First-principles data

full matrix elements in PBEsol, on HSE06's bands run on orthorhombic BaSi2 in Pnma finished: μ_n computed using full matrix elements = 50 cm²/(V s)
full matrix elements in PBEsol, on HSE06's bands run on MgAl2GeN4 in I-42m finished: μ_n computed using full matrix elements = 490 cm²/(V s)
full matrix elements in PBEsol, on HSE06's bands run on YAgTe2 in P-421m finished: μ_n computed using full matrix elements = 77 cm²/(V s), hole mobility calculated with full matrix elements = 110 cm²/(V s)
full matrix elements in PBEsol, on HSE06's bands run on RbNa2NbO4 in I-42m finished: μ_n computed using full matrix elements = 21 cm²/(V s)